According to PBEsol on r2SCAN geometries, vacancy-assisted Cd migration in cubic RuAl in Pm3̄m, cubic (on Ru's site, paired with a vacancy of Ru) (remark: not checked against measurements; an upper bound; activation energies built on it missed their lab check) has an E_m (3D) of 2.51 eV and a maximum saddle-point energy of the dopant-moving jumps, with the lowest dopant–vacancy pair as zero of 1.77 eV. According to r2SCAN with semicore states, an O atom (bonded to 3 In and 1 Ga at 1.86 to 2.32 Å) in amorphous In-Ga-Zn oxide (In:Ga:Zn = 3:1:1) (defect-free, quenched sample 8) (remark: such values missed their lab check; a learned potential made the glass) has a ¹⁷O C_Q of -2.97 MHz.